Calculated properties

amorphous silicon oxycarbide with 9% C and without H, containing one interstitial Y atom, net charge 0, mean of per-cell minimum-energy sites by r2SCAN (remark: the glass is a bond-switching model) -> Bader charge of Y 2.01 e, net spin moment 1 μB
gas-phase ligand exchange via proton transfer RhF₆ + CH₃CH(CH₃)OH → Rh(CH₃CH(CH₃)O)F₅ + HF by transition-state theory with Eckart tunneling on ωB97M-V//ωB97X-D3(BJ) (remark: this method missed its lab check on rates; in ωB97M-V at 300 °C it's limited by collisions, so only an upper bound; needs a change of spin, so may be far slower; overstated, as the saddle lies below the reactants) -> log10 of the reaction probability per collision (100 °C, quartet path, high-pressure limit) 0.0, log10 of the reaction probability per collision (200 °C, quartet path, high-pressure limit) 0.0, log10 of the reaction probability per collision (300 °C, quartet path, high-pressure limit) 0.0, log10 of the reaction probability per collision (400 °C, quartet path, high-pressure limit) 0.0
rutile germanium dioxide, Cd_Ge, charge 0, spin 1, about D2h symmetry, nucleus: Ge with 6 O at 1.87 to 1.89 Å, 3.46 Å from the atom with the most spin, mean of 4 alike by HSE06 -> quadrupole coupling eQVzz/h of ⁷³Ge 14.0 MHz, field-gradient asymmetry η 0.05, net spin on the atom (in its Voronoi cell) -0.002 electrons, net s spin on the atom (in its PAW sphere) -0.002 electrons, net p spin on the atom (in its PAW sphere) -0.002 electrons, net d spin on the atom (in its PAW sphere) 0.001 electrons
solid C3H6NSb (SMILES [CH3][Sb]([CH3])[C]#N), C2/c molecular crystal with 4 formula units in the primitive unit cell by rev-vdW-DF2 (remark: this method missed its lab check on differences between like compounds; melting and decomposition are ignored; this functional's sublimation energies depend on the pseudopotentials) -> log10 of the vapor pressure in Pa (25 °C) 0.0, log10 of the vapor pressure in Pa (75 °C) 2.1, log10 of the vapor pressure in Pa (125 °C) 3.7, sublimation temperature at a vapor pressure of 1 Torr 349 K
reaction CH3CH(CH2)CH3* → CH3C(CH2)CH3* + H* on Al-terminated θ-CuAl2(001) precovered with 2.7 (Cp) per nm², supercell area of 1.83 nm² by harmonic transition-state theory on rev-vdW-DF2 (remark: this method missed its lab check on clean surfaces' barriers; the layer rearranges into a higher form than its reference, and a lower one may exist) -> log10 of the forward rate constant in s⁻¹ (200 °C) 1.4, log10 of the forward rate constant in s⁻¹ (300 °C) 3.5, log10 of the forward rate constant in s⁻¹ (400 °C) 4.9, log10 of the backward rate constant in s⁻¹ (300 °C, per site at unit coverages) -0.1
iridium (space group Fm3̄m), F_Ir–O_Ir defect pair, with both F and O off-center,, 108-site cell, pair separation 4.32 Å (lattice sites 4.72 Å apart), no host neighbours in common, CN(F–Ir) = 3, CN(O–Ir) = 3 by PBEsol on rescaled r2SCAN geometries (remark: the same calculation in r2SCAN missed its lab check on indium's pairs in Cu and Ag; may include binding to the vacancies beside the guests; the interaction reaches far, so further shells and periodic images may matter) -> binding energy (positive if they attract) 0.124 eV
a shorted capacitor of wurtzite AlN (0001) between Pt(111) electrodes, 8 cation planes thick, fcc Pt strained to fit the film, abrupt single-domain model, with 1/3 N added for each outermost cation at its top interface, polarized away from the top interface by r2SCAN+rVV10 (remark: not checked against measurements; an electrode reconstructed) -> out-of-plane zero-field polarization of the structure in the film's middle (counted from the layered hexagonal structure) 137.4 μC/cm², electric displacement field in the film's middle 139.6 μC/cm², out-of-plane strain in the film's middle (relative to the bulk at the same in-plane lattice) 0.1 %
thermal ALD of Cu on Cu(111) from [Cu(Me-amd)]2, then O2, then H2, doses: 10 Pa for 2 s then 100 Pa for 10 s then 100 Pa for 10 s, with 5 s purges, Me-amd: N,N'-dimethylacetamidinate by a mean-field microkinetic model on rev-vdW-DF2 (worse than guessing on published processes) (remark: this model missed its lab check; the precursor already loosens a ligand as it lands; the model has no sink for the precursor's carbon, so any that stays limits growth; saturation is unsure, as dense layers rebuild the surface; rests on which adsorbates are assumed to crowd each other; the film may be impure) -> lowest temperature of the ALD window (scanned from 50 to 400 °C) 125 °C